Computed values

When the (100) surface of CdHg2SeTe2 (Imm2) (4.5 Å film) is calculated with LDA, the IP is 5.37 eV. When a nanosheet of ordered PtS0.5Se1.5 (P21/m) (1-layer slab) is calculated with r²SCAN+SOC, the IP is 5.92 eV.